{"formula": "orthorhombic RuB₂", "case": "Mn_Ru, 1/8 substitution", "xc": "r²SCAN", "unit-cell edge length a [Å]": 2.863, "b-axis lattice constant [Å]": 4.608, "cell parameter along the c axis [Å]": 4.011, "avg. dopant–NN distance (8 neighbors) [Å]": 2.129, "relative variation of the volume per atom [%]": -1.787}
{"formula": "Hf3ZrN4", "sg": "P4/mmm", "case": "Mo substituting for Zr, 1 in 4", "xc": "r²SCAN", "unit-cell edge length a [Å]": 3.192, "cell parameter along the c axis [Å]": 9.040, "avg. dopant–NN distance (6 neighbors) [Å]": 2.285, "relative variation of the volume per atom [%]": -0.955}
{"formula": "Pt3Cd", "sg": "Pm-3m", "case": "As substituting for Cd, 1 in 8", "xc": "r²SCAN", "unit-cell edge length a [Å]": 4.004, "avg. dopant–NN distance (12 neighbors) [Å]": 2.807, "relative variation of the volume per atom [%]": -0.465}
{"formula": "Hf₇ZrCN₇", "sg": "P1", "case": "O_N (site 4 of 7), 1/14 substitution", "xc": "r²SCAN", "unit-cell edge length a [Å]": 3.161, "b-axis lattice constant [Å]": 5.472, "cell parameter along the c axis [Å]": 11.35, "avg. dopant–NN distance (6 neighbors) [Å]": 2.330, "relative variation of the volume per atom [%]": 0.038}
{"formula": "NbWSSe₃", "sg": "P3m1", "case": "I_S, 1/4 substitution", "xc": "PBE+D3(BJ)", "unit-cell edge length a [Å]": 3.330, "cell parameter along the c axis [Å]": 12.61, "avg. dopant–NN distance (3 neighbors) [Å]": 2.755, "relative variation of the volume per atom [%]": 1.741}
{"formula": "AuCuSb₂", "case": "(101̄0) slab, ~11 Å thick", "xc": "PBE", "unit-cell edge length a [Å]": 4.356, "b-axis lattice constant [Å]": 5.354, "mean NN distance [Å]": 2.679, "out-of-plane distance between the outermost atoms [Å]": 9.865}
{"formula": "ordered Sn₀.₁Si₀.₄Ge₀.₅", "sg": "Cm", "case": "Ga_Si (site 4 of 4), 1/12 substitution", "xc": "r²SCAN", "unit-cell edge length a [Å]": 13.31, "b-axis lattice constant [Å]": 3.991, "cell parameter along the c axis [Å]": 9.795, "avg. dopant–NN distance (4 neighbors) [Å]": 2.443, "relative variation of the volume per atom [%]": 0.407}
{"formula": "rock-salt PbSe", "xc": "r²SCAN", "unit-cell edge length a [Å]": 6.181, "crystal density [g/cm³]": 8.050, "mean NN distance [Å]": 3.090, "average distance between Pb and its 6 nearest neighbours [Å]": 3.090, "measured": "a = 6.12 Å (cF8), density 8.26 g/cm³ (rock salt)"}
{"formula": "Hg₂Zn₂Se₂TeS", "sg": "R3m", "xc": "PBE", "unit-cell edge length a [Å]": 4.279, "cell parameter along the c axis [Å]": 41.87, "crystal density [g/cm³]": 6.375, "mean NN distance [Å]": 2.535, "minimum nearest-neighbour distance [Å]": 2.456}
{"formula": "ordered GaTe₀.₅Se₀.₅", "sg": "P6₃mc", "xc": "PBE+D3(BJ)", "unit-cell edge length a [Å]": 3.935, "cell parameter along the c axis [Å]": 16.28}
{"formula": "hexagonal Ge2Bi2Te5", "sg": "P-3m1", "xc": "r2SCAN+rVV10", "unit-cell edge length a [Å]": 4.304, "cell parameter along the c axis [Å]": 17.49, "measured": "a = 4.286, c = 17.35 Å (trigonal)"}
{"formula": "gamma-GaSe", "sg": "R3m", "case": "P substituting for Se (site 2 of 2), 1 in 14", "xc": "PBE+D3(BJ)", "unit-cell edge length a [Å]": 3.783, "cell parameter along the c axis [Å]": 23.18, "avg. dopant–NN distance (3 neighbors) [Å]": 2.332, "relative variation of the volume per atom [%]": -1.884}
{"formula": "GdPd₂P₂", "sg": "I4/mmm", "case": "Pt_Pd, 1/10 substitution", "xc": "PBE", "unit-cell edge length a [Å]": 4.131, "cell parameter along the c axis [Å]": 9.913, "avg. dopant–NN distance (4 neighbors) [Å]": 2.470, "relative variation of the volume per atom [%]": 0.198}
{"formula": "zinc-blende ZnS", "sg": "F-43m", "case": "Cu substituting for Zn, 25% Cu", "xc": "r²SCAN", "unit-cell edge length a [Å]": 5.337, "avg. dopant–NN distance (4 neighbors) [Å]": 2.278, "relative variation of the volume per atom [%]": -2.881}
{"formula": "ordered Zr₀.₇₅Ti₁.₂₅N", "sg": "Amm2", "xc": "PBEsol", "unit-cell edge length a [Å]": 6.219, "b-axis lattice constant [Å]": 6.947, "cell parameter along the c axis [Å]": 7.450}
{"formula": "MoPI", "sg": "P6₃mc", "xc": "r2SCAN+rVV10", "unit-cell edge length a [Å]": 3.390, "cell parameter along the c axis [Å]": 12.67}